Computed values

## TMG on clean Au(111), coverage 0.86 per nm², intact
r2SCAN+rVV10 results
remark: this method missed its lab check; the real surface's reconstruction is left out; at best metastable, as a reacted form is lower in r2SCAN+rVV10
adsorption energy, negative when adsorption is favourable: -0.83 eV

## InMe3 adsorbed on AlN(10-10), with one F on each top Al and one H on each top N, coverage 1.08 per nm², intact
r2SCAN+rVV10 results
remark: not checked against measurements
adsorption energy, negative when adsorption is favourable: -0.80 eV

## SiH3(NMe2) adsorbed on fluorinated hexagonal La2O3(0001), with 15.0 F per nm², coverage 0.83 per nm², intact
HSE06-D3//r2SCAN+rVV10 results
remark: not checked against measurements; one of several forms of this termination; the surface is metastable, as it has a lower form
adsorption energy, negative when adsorption is favourable: -1.08 eV

## Ru(tmm)(CO)3 adsorbed on Ru(0001) precovered with 7.5 CO per nm², 1.59 nm² cell, tmm: trimethylenemethane
optB88-vdW//rev-vdW-DF2 results
remark: the same calculation in rev-vdW-DF2 missed its lab check on clean surfaces
surface binding energy of the adsorbate, Eb (negative if bound): -2.33 eV

## Hhfac adsorbed on Rh(100), Hhfac: hexafluoroacetylacetone (enol)
optB88-vdW//rev-vdW-DF2 results
remark: the same calculation in rev-vdW-DF2 missed its lab check
surface binding energy of the adsorbate, Eb (negative if bound): -2.47 eV
energy of formation from H₂O(g), CH₄(g), HF(g) and H₂(g): 7.07 eV

## SiH₃N(CH₃)₂ adsorbate on the Si termination of NiSi₂(111) with an existing N(CH₃)₂ adlayer (3.5 N(CH₃)₂ nm⁻²), 1.15 nm² cell
RPBE//rev-vdW-DF2 results
remark: the same calculation in rev-vdW-DF2 missed its lab check on clean surfaces
surface binding energy of the adsorbate, Eb (negative if bound): 0.49 eV

## Mo(C₆H₆)(CO)₃* on CO-precovered Mo(110), 9.1 CO nm⁻², 1.75 nm² cell
rev-vdW-DF2 results
remark: this method missed its lab check on clean surfaces
surface binding energy of the adsorbate, Eb (negative if bound): -4.78 eV

## SiHCl₃ adsorbed on Si-terminated CoSi₂(111) precovered with 3.4 ethylcyclopentadienyl (EtCp) per nm², 1.49 nm² cell
optB88-vdW//rev-vdW-DF2 results
remark: the same calculation in rev-vdW-DF2 missed its lab check on clean surfaces; the layer has a lower arrangement that the search missed
surface binding energy of the adsorbate, Eb (negative if bound): -0.58 eV

## SiMe4 adsorbed on amorphous Al2O3 with 7.2 F per nm², coverage 0.90 per nm², intact
rev-vdW-DF2//r2SCAN+rVV10 results
remark: not checked against measurements; one small patch, and a learned potential made the glass; the surface is metastable, as it has a lower form
adsorption energy, negative when adsorption is favourable: -0.51 eV

## C₆H₆ on Si-precovered (14.4 Si/nm²) Ru/Si-terminated CsCl-type RuSi(110), 0.97 nm² cell
rev-vdW-DF2 results
remark: this method missed its lab check on clean surfaces
surface binding energy of the adsorbate, Eb (negative if bound): -0.53 eV

## benzotriazole adsorbed on bare monoclinic HfO2(-111), coverage 0.76 per nm², intact
HSE06-D3//r2SCAN+rVV10 results
remark: at best metastable, as a reacted form is lower in r2SCAN+rVV10
adsorption energy, negative when adsorption is favourable: -1.78 eV

## Al(CH3)3 adsorbed on Al-terminated θ-CuAl2(001) precovered with 2.2 Me-amd per nm², 1.83 nm² cell, Me-amd: N,N'-dimethylacetamidinate
RPBE//rev-vdW-DF2 results
remark: the same calculation in rev-vdW-DF2 missed its lab check on clean surfaces; the layer has a lower arrangement that the search missed
surface binding energy of the adsorbate, Eb (negative if bound): 0.49 eV

## iPrOH adsorbed on fluorinated monoclinic ZrO2(-111), with 18.0 F per nm², coverage 0.75 per nm², intact
rev-vdW-DF2//r2SCAN+rVV10 results
remark: not checked against measurements; the surface is metastable, as it has a lower form; a bond of the surface opens
adsorption energy, negative when adsorption is favourable: -1.28 eV

## CF4 adsorbed on fluorinated anatase TiO2(101), with 5.2 terminal F and 5.2 bridging F per nm², coverage 0.86 per nm², intact
ωB97M-V//r2SCAN+rVV10 results
remark: not checked against measurements
adsorption energy, negative when adsorption is favourable: -0.21 eV

## N2H4 adsorbed on Ir(111) precovered with 7.8 Cl per nm², 1.03 nm² cell
r2SCAN+rVV10//rev-vdW-DF2 results
remark: the same calculation in rev-vdW-DF2 missed its lab check on clean surfaces; the layer rearranges into a higher form than its reference, and a lower one may exist; the search may have missed a lower arrangement of the layer
surface binding energy of the adsorbate, Eb (negative if bound): -2.51 eV
change in E_ads with respect to the pristine surface (positive = less strongly bound): -0.52 eV

## GaMe3 adsorbed on bare 4H-SiC(11-20), coverage 0.93 per nm², intact
r2SCAN+rVV10 results
remark: this method missed its lab check; partly dissociated, with a bond stretched by over 18%; at best metastable, as a reacted form is lower in r2SCAN+rVV10
adsorption energy, negative when adsorption is favourable: -2.62 eV